## reaction FeI(CO)(g) + e⁻ → FeI⁺(g) + CO(g) + 2e⁻
r2SCAN-D4//ωB97X-D3(BJ) results
remark: not checked against measurements
thermodynamic threshold (T = 0 K): 9.80 eV

## gas-phase dissociative ionization e⁻ + MoOCl(OtBu) → MoCl(OtBu) + O⁺ + 2 e⁻
PBE0-D3(BJ)//ωB97X-D3(BJ) results
remark: not checked against measurements
thermodynamic threshold (T = 0 K): 20.35 eV

## the gas-phase ion-pair formation e⁻ + SiF2(SH) → SiF2⁺ + SH⁻ + e⁻
CCSD(T)//ωB97X-D3(BJ) results
remark: not checked against measurements
thermodynamic threshold (T = 0 K): 10.24 eV

## the gas-phase dissociative electron attachment e⁻ + AuF → Au⁻ + F
B2GP-PLYP-D3(BJ)//ωB97X-D3(BJ) results
remark: not checked against measurements
thermodynamic threshold (T = 0 K): 0.77 eV

## gas-phase ion-pair formation e⁻ + InF3(SMe2) → InF2(SMe2)⁺ + F⁻ + e⁻
PBE0-D3(BJ)//ωB97X-D3(BJ) results
remark: not checked against measurements
thermodynamic threshold (T = 0 K): 8.55 eV

## gas-phase ion-pair formation e⁻ + Si(OH)3(OEt) → Si(OH)2(OEt)⁺ + OH⁻ + e⁻
PBE0-D3(BJ)//ωB97X-D3(BJ) results
remark: not checked against measurements
thermodynamic threshold (T = 0 K): 10.50 eV

## gas-phase dissociative electron attachment e⁻ + In(OMe)2 → In(OMe)⁻ + OCH3
PBE0-D3(BJ)//ωB97X-D3(BJ) results
remark: not checked against measurements
thermodynamic threshold (T = 0 K): 0.83 eV

## gas-phase ion-pair formation e⁻ + TaF4(SMe) → TaF3(SMe)⁺ + F⁻ + e⁻
ωB97M-V//ωB97X-D3(BJ) results
remark: not checked against measurements
thermodynamic threshold (T = 0 K): 9.58 eV

## gas-phase dissociative electron attachment e⁻ + MoCl5(NHMe2) → MoCl4(NHMe2) + Cl⁻
ωB97M-V//ωB97X-D3(BJ) results
remark: not checked against measurements
thermodynamic threshold (T = 0 K): -1.99 eV

## gas-phase dissociative ionization e⁻ + GeH(vinyl) → Ge(vinyl)⁺ + H + 2 e⁻
ωB97M-V//ωB97X-D3(BJ) results
remark: not checked against measurements
thermodynamic threshold (T = 0 K): 9.68 eV

## gas-phase dissociative electron attachment e⁻ + MoCl4(NCMe)2 → MoCl4(NCMe)⁻ + MeCN, NCMe: acetonitrile
ωB97M-V//ωB97X-D3(BJ) results
remark: not checked against measurements
thermodynamic threshold (T = 0 K): -2.07 eV

## electron-impact ion-pair formation from gas-phase InF$_2$(NH$_2$) producing InF$_2$⁻ and NH$_2$⁺
B2GP-PLYP-D3(BJ)//ωB97X-D3(BJ) results
remark: not checked against measurements
thermodynamic threshold (T = 0 K): 10.73 eV

## Cl-loss channel forming WSCl⁻ in DEA to gaseous WSCl$_2$
PBE0-D3(BJ)//ωB97X-D3(BJ) results
remark: not checked against measurements; a ground state's spin is unsure
thermodynamic threshold (T = 0 K): 2.66 eV

## the gas-phase dissociative ionization e⁻ + ZnEt2(NCMe) → ZnEt(NCMe) + C2H5⁺ + 2 e⁻, NCMe: acetonitrile
ωB97M-V//ωB97X-D3(BJ) results
remark: not checked against measurements
thermodynamic threshold (T = 0 K): 10.92 eV

## gas-phase dissociative electron attachment e⁻ + MeNH2 → CH2NH2 + H⁻, parent molecule: methylamine
ωB97M-V//ωB97X-D3(BJ) results
remark: not checked against measurements
thermodynamic threshold (T = 0 K): 3.13 eV

## the gas-phase dissociative ionization e⁻ + GaHFCl → GaFCl + H⁺ + 2 e⁻
CCSD(T)//ωB97X-D3(BJ) results
remark: not checked against measurements
thermodynamic threshold (T = 0 K): 16.99 eV

## gas-phase dissociative ionization e⁻ + InMe(PH3) → InMe + PH3⁺ + 2 e⁻
CCSD(T)//ωB97X-D3(BJ) results
remark: not checked against measurements
thermodynamic threshold (T = 0 K): 9.94 eV

## the gas-phase dissociative ionization e⁻ + LaO → La + O⁺ + 2 e⁻
PBE0-D3(BJ)//ωB97X-D3(BJ) results
remark: not checked against measurements; includes a large, rough spin-orbit shift; an atom's spin-orbit lowering may be too small
thermodynamic threshold (T = 0 K): 21.50 eV

## reaction Nb(OH)(g) + e⁻ → Nb⁺(g) + OH⁻(g) + e⁻
B2GP-PLYP-D3(BJ)//ωB97X-D3(BJ) results
remark: not checked against measurements; an atom's spin-orbit lowering may be too small
thermodynamic threshold (T = 0 K): 9.70 eV

## the gas-phase dissociative ionization e⁻ + Ta(NtBu)(OH) → Ta(OH)⁺ + NtBu + 2 e⁻
r2SCAN-D4//ωB97X-D3(BJ) results
remark: not checked against measurements; a ground state's spin is unsure
thermodynamic threshold (T = 0 K): 12.77 eV

## ReO$_2$ + Br⁻ channel of DEA to gaseous ReO$_2$Br
PBE0-D3(BJ)//ωB97X-D3(BJ) results
remark: not checked against measurements
thermodynamic threshold (T = 0 K): 0.81 eV

## H$_2$O⁺ + B⁻ ion-pair channel in gas-phase electron–B(OH$_2$) collisions
ωB97M-V//ωB97X-D3(BJ) results
remark: not checked against measurements; the neutral has a lower form
thermodynamic threshold (T = 0 K): 12.38 eV

## gas-phase reaction e + CH$_3$I → CH$_2$I + H⁺ + 2e
ωB97M-V//ωB97X-D3(BJ) results
thermodynamic threshold (T = 0 K): 17.74 eV

## the gas-phase dissociative electron attachment e⁻ + Ti(NH2)(NMe2) → Ti(NH2) + NMe2⁻
PBE0-D3(BJ)//ωB97X-D3(BJ) results
remark: not checked against measurements; a structure keeps a stray imaginary mode
thermodynamic threshold (T = 0 K): 3.04 eV

## electron-impact ion-pair formation from gas-phase Mo(C$_4$H$_6$)(CO)$_3$ producing Mo(C$_4$H$_6$)(CO)$_2$⁻ and CO⁺, ligand: butadiene
PBE0-D3(BJ)//ωB97X-D3(BJ) results
remark: not checked against measurements
thermodynamic threshold (T = 0 K): 14.54 eV

## gas-phase dissociative ionization e⁻ + Te(tBu) → Te⁺ + tBu + 2 e⁻
r2SCAN-D4//ωB97X-D3(BJ) results
remark: not checked against measurements
thermodynamic threshold (T = 0 K): 10.83 eV

## gas-phase ion-pair formation e⁻ + MoO2Cl(OEt) → MoO2Cl⁻ + OEt⁺ (rearranged) + e⁻
r2SCAN-D4//ωB97X-D3(BJ) results
remark: not checked against measurements; a ground state's spin is unsure
thermodynamic threshold (T = 0 K): 8.30 eV

## electron-impact ion-pair formation from gas-phase InH$_2$(OH) yielding InH$_2$⁺ and OH⁻
B2GP-PLYP-D3(BJ)//ωB97X-D3(BJ) results
remark: not checked against measurements
thermodynamic threshold (T = 0 K): 8.84 eV

## electron-impact ion-pair formation from gas-phase Sn(SiH$_3$)$_2$ yielding Sn(SiH$_3$)⁺ and SiH$_3$⁻
ωB97M-V//ωB97X-D3(BJ) results
remark: not checked against measurements
thermodynamic threshold (T = 0 K): 7.89 eV

## electron-attachment-induced dissociation of gaseous AgH into Ag⁻ and a neutral hydrogen atom
PBE0-D3(BJ)//ωB97X-D3(BJ) results
remark: not checked against measurements
thermodynamic threshold (T = 0 K): 1.05 eV

## the gas-phase dissociative electron attachment e⁻ + SF4Cl → SF3Cl + F⁻
B2GP-PLYP-D3(BJ)//ωB97X-D3(BJ) results
remark: not checked against measurements
thermodynamic threshold (T = 0 K): -1.54 eV

## the gas-phase dissociative electron attachment e⁻ + HfCl2(NH3) → HfCl2⁻ + NH3
r2SCAN-D4//ωB97X-D3(BJ) results
remark: not checked against measurements
thermodynamic threshold (T = 0 K): -0.30 eV